First-principles data

rev-vdW-DF2//r²SCAN+rVV10 predicts that the reaction SiH2* → Si* + H2(g) (elimination from an adsorbed fragment; the group's H leaves with one of its own H atoms) bridging neighbouring atoms of two dimers in one row (Ge and Ge) on otherwise clean Si(001)-2×1, with its top layer of Ge (2.36 nm² cell) (remark: not checked against measurements; the reference surface relaxed to a lower form) has a forward activation energy of 1.83 eV and a reverse barrier from the adsorbed products of 0.99 eV.
ωB97M-V//r²SCAN+rVV10 gives the reaction O-H* + SiMe2(tBu)(NMe2) → O-SiMe2(tBu)* + HNMe2 (SiMe2(tBu)(NMe2) = (tert-butyl)(dimethylamino)dimethylsilane) on methylated a-SiO₂ (SiOCH model) with 2.8 Si-CH₃ and 1.4 OH per nm² (simulation cell cross-section 1.45 nm²) (remark: r2SCAN+rVV10 missed its lab check on barriers; one patch of a glass that a learned potential made; the slab may have a lower form) a ΔE‡ (from the adsorbed state) of 0.50 eV and a transition-state energy relative to the separated reactants of -0.35 eV.